{"compound": "rock-salt ZrC", "space_group": "Fm-3m", "system": "Sb substituting for Zr, 1 in 16", "method": "OFR2", "density of states N(E) averaged over approximately E_F ± 0.4 eV [states/eV per atom]": 0.195}
{"compound": "CsYbCoS3", "space_group": "Cmcm", "method": "DFT-LDA", "density of states N(E) averaged over approximately E_F ± 0.4 eV [states/eV per atom]": 1.801, "spin polarisation near the Fermi level [%]": -6.76, "largest local spin magnetic moment μ_spin [μB]": 0.460}